Calculated properties

BMe3 adsorbed on α-cristobalite SiO2(101) with 4.9 single silanols per nm², coverage 0.61 per nm², intact; rev-vdW-DF2//r²SCAN+rVV10 (remark: the same calculation in r2SCAN+rVV10 missed its lab check); adsorption energy (negative if bound): -0.34 eV
hexafluoroacetylacetone (enol) adsorbed on Si(111), with one H on each top Si atom, intact molecule, surface coverage 0.87 nm^-2; rev-vdW-DF2//r²SCAN+rVV10 (remark: not checked against measurements; at best metastable, as a reacted form is lower in r2SCAN+rVV10); adsorption energy (negative if bound): -0.35 eV